Ba6PdAu2Ag (R3, no. 146), neutral Pd on the Au site (PdAu) (7-fold site), calculated in a cell of 30 atoms | r²SCAN | mean outward relaxation of the nearest neighbours around the defect: -0.074 Å | largest displacement of a host atom: 0.090 Å
Y2CS (11-20) (P63/mmc, no. 194), 5.5 Å thick | HSE06 | ionisation energy: 3.52 eV
Ta2Nb2Mn (001) (I4/mmm, no. 139), 8.1 Å thick | HSE06 (remark: doubtful: it includes the strain energy of another functional's geometry) | γ_surf: 2.96 J m-2
Ti6O2N (P42/mnm) | HSE12s | calculated VBM–CBM gap: 0.00 eV
NbVGe2Sb2 (P4mm, no. 99), neutral Sb on the vanadium site (Sb_V), calculated in a cell of 24 atoms | HSE06 | N(E) within ~0.4 eV of E_F: 0.315 states/eV per atom
Zn3In2Ge3N8 (Pm, no. 6), neutral N vacancy (VN) (site 6 of 8), supercell size: 32 atoms, reference: pure elements | vdW-DF2 (remark: doubtful: it includes the strain energy of another functional's geometry) | defect formation energy: 0.76 eV
Cr3GaTiSe8 (R3m, no. 160), neutral Se vacancy (VSe) (next to 3 Cr), supercell size: 26 atoms, reference: pure elements | HSE06 (remark: doubtful: it includes the strain energy of another functional's geometry) | defect formation energy: 2.05 eV
AsS2 (C2), sheet, 3 layers | optB86b-vdW | ionisation energy: 5.74 eV
In3Bi3Se8 (R-3m), Pb substituting for Bi, 1 in 6 | HSE06 | N(E) within ~0.4 eV of E_F: 0.179 states/eV per atom
C15 SmRh2, Cu on the Rh site (CuRh), 25% Cu doping | r²SCAN | N(E) within ~0.4 eV of E_F: 1.713 states/eV per atom | spin polarisation near the Fermi level: 77.08 % | total spin moment per cell: 10.58 Bohr magnetons | maximum site-projected spin moment: 5.322 Bohr magnetons
Ca2PdH4 (I4/mmm, no. 139), neutral Ca vacancy (VCa), calculated in a cell of 35 atoms | HSE06 | calculated maximum gap around the Fermi energy: 0.569 eV | calculated ε(lowest unoccupied) − ε(highest occupied): 0.000 eV
Sc5CoAg4 (P4/mmm) | MACE-MPA-0 (machine-learned potential) | VRH shear modulus G: 33.69 GPa | E_VRH: 87.94 GPa | elastic constant C11: 105.7 GPa | elastic constant C12: 48.80 GPa | elastic constant C13: 64.04 GPa | elastic constant C33: 116.7 GPa
BaHAt (100) (P4/nmm, no. 129), 14.2 Å thick | HSEsol | calculated VBM–CBM gap: 3.55 eV
HfTeSe4 (P2/m, no. 10), 2D form, 3-layer stack | LDA | calculated VBM–CBM gap: 0.87 eV
Ag4CuAl3 (P2/m), neutral Ag vacancy (next to 4 Ag, 4 Al and 4 Cu), 32-atom cell | PBEsol | N(E) within ~0.4 eV of E_F: 0.270 states/eV per atom
Ni2Zn3Ge (Fd-3m, no. 227), Fe on the Ni site (FeNi), substituted fraction x = 1/8 | r²SCAN | N(E) within ~0.4 eV of E_F: 0.332 states/eV per atom | spin polarisation near the Fermi level: -12.04 % | maximum site-projected spin moment: 2.266 Bohr magnetons
TaMo3Se7Te (P1, no. 1), Sb on the Se site (SbSe) (site 1 of 7), substituted fraction x = 1/14 | r2SCAN+D3(BJ) | substitution energy E_sub: 2.02 eV
HgTeCl, sheet | PBEsol | E_vac − E_CBM: 4.07 eV
U2PtC2 (I4/mmm, no. 139) | PBEsol | cell parameter a: 3.480 Å | length of lattice vector c: 12.38 Å
CdHgSe2 (P1, no. 1), Au on the Hg site (AuHg) (site 1 of 2), substituted fraction x = 1/8 | TM (remark: doubtful: it includes the strain energy of another functional's geometry) | substitution energy E_sub: 1.39 eV
Zr6MnSnPb (P-6, no. 174) | r²SCAN | formation energy per atom: -0.29 eV per atom
SrHfB2C2 (P-3m1, no. 164) | r²SCAN | N(E) within ~0.4 eV of E_F: 0.176 states/eV per atom
CsAcSSe (R3m, no. 160), neutral interstitial Cu (Cu_i), calculated in a cell of 28 atoms | TASK (remark: doubtful) | total spin moment per cell: 0.249 Bohr magnetons | maximum site-projected spin moment: 0.013 Bohr magnetons
Sc2Ni3Zn (P63/mmc), (10-10) surface, 4.3 Å film | PBEsol | N(E) within ~0.2 eV of E_F: 0.740 states/eV per atom
SrPtZn (P-6m2, no. 187) | optB88-vdW | N(E) within ~0.2 eV of E_F: 0.359 states/eV per atom | mean magnitude of the group velocity on the Fermi surface: 7.070 10⁵ m/s
Mg2LaZn2 (I4/mmm), (100) surface, 4.3 Å film | HSE12 (remark: doubtful: it includes the strain energy of another functional's geometry) | γ_surf: 0.96 J m-2
2H-NbS2 (P63/mmc) | HSEsol | N(E) within ~0.4 eV of E_F: 0.612 states/eV per atom
Ag4Cu (I4/m), (100) surface, 9.5 Å film | HSE06 | calculated VBM–CBM gap: 0.00 eV
β-polonium (10-10), 6.9 Å thick | HSE06 | calculated VBM–CBM gap: 0.00 eV; vs observed: bulk Po (β, simple rhombohedral, R-3m): band gap = 0 eV (metallic, no gap)
Ba4In2O (P21/m), B substituting for O, 1 in 4 | r²SCAN | cell parameter a: 8.647 Å | cell parameter along the b axis: 7.565 Å | length of lattice vector c: 8.898 Å | mean dopant–neighbour distance over the 4 closest atoms: 2.798 Å | relative change in volume per atom: -1.256 %
Ir2Pt (I4/mmm), (100) surface, 8.2 Å film | HSE06 | N(E) within ~0.2 eV of E_F: 0.855 states/eV per atom
Pt5Au4 (I4/mmm), (110) surface, 12.0 Å film | r2SCAN+SOC | N(E) within ~0.2 eV of E_F: 0.844 states/eV per atom